Simulation summary

| Crystal | Symmetry | Theory | Formation energy from the elements [eV/atom] |
|---|---|---|---|
| orthorhombic La2Mg2S5 | Cmc21, #36 | DFT (PBE) | -1.83 |
| La2Ni2Cl | P-6m2 | r2SCAN+rVV10 | -1.00 |